Simulation summary

Compound; System; Theory; Remark; O–Si bond length [Å]; Surface–adsorbate O–Al bond length [Å]
α-SiO2(0001) (quartz) with 9.7 geminal Si–OH groups per nm²; "surface O atom (bonded to Si, and to Al of the adsorbate; level with the adsorbate-free surface's top heavy atom) beside reacted Al(NMe2)3 (turned into C6H20AlN3 (with H2 from the slab, on O)), coverage 0.70 per nm²"; r2SCAN+rVV10; other products may be lower; 1.61; 1.71